Calculated properties

r2SCAN gives Hg on Ga's site in zinc-blende GaAs [F-43m] (in its lowest form at each charge) an elastic dipole P at charge -1, Fermi level at the valence band maximum, with Pij = P δij (positive for expansion of the host) of 4.4 eV.